Simulation summary

PBEsol run on cobalt palladium silicide (Co₃PdSi₈) (space group Cmmm) finished: ρ = 5.332 g/cm3, average nearest-neighbor distance = 2.303 Å, a-axis lattice constant = 7.611 Å, unit-cell parameter b = 10.97 Å, c = 3.788 Å, mean Pd-site bond distance (CN = 8) = 2.448 Å
PBEsol run on MgHg2ZnSe4 (space group P-4m2) finished: ρ = 6.319 g/cm3, average nearest-neighbor distance = 2.551 Å
PBEsol run on indium selenide (InSe) (space group I4/mcm) finished: ρ = 6.081 g/cm3, average nearest-neighbor distance = 2.807 Å, a-axis lattice constant = 7.931 Å, c = 6.731 Å, mean Se-site bond distance (CN = 2) = 2.621 Å; vs measured: InSe (phase not stated): density 5.55 g/cm³
PBE run on tantalum arsenide (TaAs) (space group P6̄m2) finished: ρ = 12.05 g/cm3, average nearest-neighbor distance = 2.633 Å, a-axis lattice constant = 3.417 Å, c = 3.487 Å, mean As-site bond distance (CN = 6) = 2.633 Å